First-principles data

With r²SCAN, we obtain for orthorhombic Ru₂CoSc₃ (Cmmm, #65) a magnetic moment of 0.0 μB per atom.
Calculations on MgTi2Sn (P4/mmm) with r²SCAN yield a bare intraband plasma frequency ħω_p of 2.45 eV, a first (lowest) plasmon energy of 14.33 eV, an absorptance averaged over the solar spectrum in the opaque limit of 48 %, a luminous transmittance of a 10 nm thick film of 27 % and an average imaginary part of the interband relative permittivity (800–2500 nm) of 30.
Calculations on triclinic VBiPbO₅ (P-1, #2) with r²SCAN yield a Pb-site V_zz of -17.4 ×10²¹ V/m², an EFG asymmetry (Pb) of 0.43, a Bi-site V_zz of -67.0 ×10²¹ V/m², an EFG asymmetry (Bi) of 0.29, a magnitude of the Bi quadrupole coupling constant of 684 MHz and a Bi NQR frequency ν_NQR (highest line) of 113 MHz.
With r²SCAN, we obtain for rhombohedral Ag₆SbF₁₂ (R-3, #148) a ⟨V_Bader⟩(Ag) of 19.9 Å^3, a ⟨V_Bader⟩(Sb) of 8.3 Å^3 and a ⟨V_Bader⟩(F) of 14.4 Å^3.
Calculations on C20H14I2N4O2 (P-1) with r2SCAN+rVV10 yield a formation energy relative to the convex hull of 407 meV atom⁻¹, an energy of cohesion of 5.04 eV atom⁻¹, a mass per unit volume of 1.99 g/cm³ and a formation energy E_f calculated with spin–orbit coupling (SOC) of 0.074 eV atom⁻¹.
With r²SCAN, we obtain for triclinic Ag₂Cu₅Pd₅ (P-1, #2) an average net Bader charge per Pd atom of -0.23 e, an average net Bader charge per Cu atom of 0.21 e and an average net Bader charge per Ag atom of 0.04 e.
Calculations on orthorhombic TiURbTe₅ (Pmma, #51) with HSE yield a calculated band gap of 0.0 eV.
With r²SCAN, we obtain for orthorhombic NH₄FrF₂ (Pnma, #62) an electron band mass of 0.45 m_e.
With r2SCAN shifted to the HSE06 gap, we obtain for Rb2KWO3F3 (Fmm2) a direct absorption onset at α = 1 μm⁻¹ of 5.80 eV, a calculated E_onset − E_g of 0.86 eV, a direct absorption onset at α = 10 μm⁻¹ of 6.19 eV, an α at 589 nm (direct transitions only) of 0.00 per μm and an ideal solar cell efficiency η (thickness L = 0.5 μm, direct absorption) of 0.0 %.
With r2SCAN+U+rVV10, we obtain for monoclinic Mn₃Fr₂Cl₈ (C2/m, #12) an electron mass parallel to the b-axis of 0.41 m_e, an electron effective mass along a direction 2° from [10−1] of 0.48 m_e and an electron effective mass at 20° from c* of 0.50 m_e.
Calculations on monoclinic AuPt₄Pd₂ (C2/m, #12) with r²SCAN yield a g(E_F) of 1.53 per eV per atom.
Calculations on tetragonal Al₁₁Ti₅ (P4mm, #99) with r²SCAN yield a G of 90.5 GPa, a modulus of elasticity of 216 GPa, a Poisson's ratio of 0.19, a mass per unit volume of 3.55 g/cm³, a K of 117 GPa and a universal elastic anisotropy (A_U) of 0.10.